Ni5Ga6 in Immm, #71 by r2SCAN → plasma frequency 4.81 eV, rms Fermi velocity 5.34 ×10⁵ m/s, resistivity times mean free path 12.1 ×10⁻¹⁶ Ω m², lowest plasma frequency 4.06 eV, highest plasma frequency 5.16 eV, resistivity times mean free path along best axis 10.8 ×10⁻¹⁶ Ω m²
PdAl4Si in R-3m, #166 by r2SCAN → plasma frequency 5.82 eV, rms Fermi velocity 8.81 ×10⁵ m/s, resistivity times mean free path 13.6 ×10⁻¹⁶ Ω m², lowest plasma frequency 3.86 eV, highest plasma frequency 6.59 eV, resistivity times mean free path along best axis 10.9 ×10⁻¹⁶ Ω m²
Sc4AgZn3 in P4/mmm, #123 by r2SCAN → plasma frequency 4.09 eV, rms Fermi velocity 4.08 ×10⁵ m/s, resistivity times mean free path 12.7 ×10⁻¹⁶ Ω m², lowest plasma frequency 3.73 eV, highest plasma frequency 4.26 eV, resistivity times mean free path along best axis 11.8 ×10⁻¹⁶ Ω m²
Sc5Ru3 in P63/mcm, #193 by r2SCAN → plasma frequency 2.61 eV, rms Fermi velocity 2.75 ×10⁵ m/s, resistivity times mean free path 21.4 ×10⁻¹⁶ Ω m², lowest plasma frequency 2.11 eV, highest plasma frequency 3.40 eV, resistivity times mean free path along best axis 12.2 ×10⁻¹⁶ Ω m²
Ti4WIr5 in P4/mmm by r2SCAN → plasma frequency 5.38 eV, rms Fermi velocity 4.56 ×10⁵ m/s, resistivity times mean free path 8.73 ×10⁻¹⁶ Ω m², lowest plasma frequency 4.93 eV, highest plasma frequency 5.59 eV, resistivity times mean free path along best axis 7.73 ×10⁻¹⁶ Ω m²
BaSr4Pd2 in Ima2, #46 by r2SCAN → plasma frequency 1.80 eV, rms Fermi velocity 2.86 ×10⁵ m/s, resistivity times mean free path 46.7 ×10⁻¹⁶ Ω m², lowest plasma frequency 1.32 eV, highest plasma frequency 2.46 eV, resistivity times mean free path along best axis 28.1 ×10⁻¹⁶ Ω m²
Nb2PtZn3 in P63/mmc, #194 by r2SCAN → plasma frequency 3.19 eV, rms Fermi velocity 3.03 ×10⁵ m/s, resistivity times mean free path 16.8 ×10⁻¹⁶ Ω m², lowest plasma frequency 2.95 eV, highest plasma frequency 3.62 eV, resistivity times mean free path along best axis 12.6 ×10⁻¹⁶ Ω m²
Mn2Ge in I4/mmm, #139 by r2SCAN → plasma frequency 2.94 eV, rms Fermi velocity 3.11 ×10⁵ m/s, resistivity times mean free path 18.8 ×10⁻¹⁶ Ω m², lowest plasma frequency 2.01 eV, highest plasma frequency 3.31 eV, resistivity times mean free path along best axis 15.3 ×10⁻¹⁶ Ω m²
SrNi3Sn2 in P63/mmc, #194 by r2SCAN → plasma frequency 4.45 eV, rms Fermi velocity 5.54 ×10⁵ m/s, resistivity times mean free path 14.9 ×10⁻¹⁶ Ω m², lowest plasma frequency 1.43 eV, highest plasma frequency 5.36 eV, resistivity times mean free path along best axis 10.5 ×10⁻¹⁶ Ω m²
BaYbMgAs2 in Cmc21, #36 by r2SCAN+rVV10 → plasma frequency 0.65 eV, rms Fermi velocity 1.44 ×10⁵ m/s, resistivity times mean free path 295 ×10⁻¹⁶ Ω m², lowest plasma frequency 0.40 eV, highest plasma frequency 0.94 eV, resistivity times mean free path along best axis 164 ×10⁻¹⁶ Ω m²
Sr2Rh3AgBi4 in P-4m2, #115 by r2SCAN+rVV10 → plasma frequency 3.94 eV, rms Fermi velocity 4.80 ×10⁵ m/s, resistivity times mean free path 16.1 ×10⁻¹⁶ Ω m², lowest plasma frequency 2.93 eV, highest plasma frequency 4.36 eV, resistivity times mean free path along best axis 13.1 ×10⁻¹⁶ Ω m²
Bi4SeS2 in R-3m, #166 by r2SCAN+rVV10 → plasma frequency 1.33 eV, rms Fermi velocity 4.18 ×10⁵ m/s, resistivity times mean free path 127 ×10⁻¹⁶ Ω m², lowest plasma frequency 0.84 eV, highest plasma frequency 1.52 eV, resistivity times mean free path along best axis 97.8 ×10⁻¹⁶ Ω m²
Ca6InO8 in Fm-3m by r2SCAN → plasma frequency 0.82 eV, rms Fermi velocity 1.10 ×10⁵ m/s, resistivity times mean free path 85.1 ×10⁻¹⁶ Ω m², spin polarisation of current -100 %
MgRhAl4 in Pmma, #51 by r2SCAN → plasma frequency 4.43 eV, rms Fermi velocity 7.29 ×10⁵ m/s, resistivity times mean free path 20.3 ×10⁻¹⁶ Ω m², lowest plasma frequency 3.48 eV, highest plasma frequency 5.72 eV, resistivity times mean free path along best axis 13.1 ×10⁻¹⁶ Ω m²
Nb2Ni5Te6 in P-1, #2 by r2SCAN → plasma frequency 1.52 eV, rms Fermi velocity 2.10 ×10⁵ m/s, resistivity times mean free path 50.1 ×10⁻¹⁶ Ω m², lowest plasma frequency 0.49 eV, highest plasma frequency 2.22 eV, resistivity times mean free path along best axis 25.4 ×10⁻¹⁶ Ω m²
Ti2AgAl in P4/mmm, #123 by r2SCAN → plasma frequency 3.76 eV, rms Fermi velocity 3.91 ×10⁵ m/s, resistivity times mean free path 15.0 ×10⁻¹⁶ Ω m², lowest plasma frequency 2.03 eV, highest plasma frequency 4.38 eV, resistivity times mean free path along best axis 11.5 ×10⁻¹⁶ Ω m²